Simulation summary

## (110) zincblende zinc telluride surface, 10.9 Å thick
HSE06@PBE results
calculated band-gap energy: 2.39 eV
lab value: bulk ZnTe (F-43m): band gap = 2.26 eV (bulk)

## PdPtCo₂ in Cmmm, No. 65, neutral Pd-on-Pt antisite defect, cell size N_atoms = 32
DFT (PBE) results
density of states within about 0.4 eV of the Fermi energy: 1.244 states/eV per atom
DOS spin polarization near E_F: -68.32 %
net μ_spin per cell: 36.46 μ_B
maximum local spin moment: 1.930 μ_B